r2SCAN+rVV10 run on Cs3SbTe4 (space group Pnma, orthorhombic), temperature: 300 finished: phonon thermal conductivity κph in the direction where it is highest, from the Boltzmann equation with r2SCAN at 300 K = 0.28 W/(m·K), direction-averaged phonon thermal conductivity of the isotopically pure crystal at 300 K from the Boltzmann transport equation with r2SCAN = 0.24 W/(m·K), four-phonon scattering fraction for heat-carrying modes at 300 K from the Boltzmann transport equation with r2SCAN = 21.1 %, Λ50 at 300 K (phonon BTE, r2SCAN) = 7.3 nm, r2SCAN phonon thermal conductivity in the a direction at 300 K from Boltzmann transport theory = 0.23 W/(m·K), κL along b at 300 K (r2SCAN, phonon BTE) = 0.28 W/(m·K)
r2SCAN meta-GGA run on InAlF6 (space group R-3, rhombohedral), temperature: 300 finished: phonon thermal conductivity κph in the direction where it is highest, from the Boltzmann equation with r2SCAN at 300 K = 7.75 W/(m·K), direction-averaged phonon thermal conductivity of the isotopically pure crystal at 300 K from the Boltzmann transport equation with r2SCAN = 6.15 W/(m·K), four-phonon scattering fraction for heat-carrying modes at 300 K from the Boltzmann transport equation with r2SCAN = 10.4 %, Λ50 at 300 K (phonon BTE, r2SCAN) = 28.5 nm, r2SCAN phonon thermal conductivity in the a direction at 300 K from Boltzmann transport theory = 5.35 W/(m·K), κL along b at 300 K (r2SCAN, phonon BTE) = 5.35 W/(m·K)
r2SCAN, from the Fermi surface run on TiTa4Ge3 (space group I4/mcm) finished: average unscreened plasma frequency = 2.49 eV
r2SCAN+U run on Bi2NiO6 (space group Pbcn, orthorhombic) finished: shear modulus of elasticity = 56 GPa, modulus of elasticity = 148 GPa